Computed values

Mo(110)/a-Al2O3/Mo(110), model's 4 Al atoms bonded to three O and two Mo in the amorphous Al2O3 in a stack / PBEsol on r2SCAN geometries (remark: atoms' shifts narrowly missed their lab check; one small model of the interface; the stack has a lower, rebuilt form; the shift's zero is unsure by a few tenths of an eV; the frozen core made Al's shifts 12% off in test molecules) / mean Al 2p initial-state CLS with respect to the average line position 3–5.5 Å from the metal in a-Al2O3: -0.27 eV / lowest aluminum 2p core-level binding-energy shift (initial state) from the average over the amorphous Al2O3 region 3 to 5.5 Å from the metal: -0.63 eV / maximum initial-state contribution to the Al 2p binding-energy shift, measured from the mean line 3 to 5.5 Å into the amorphous Al2O3 from the metal: 0.19 eV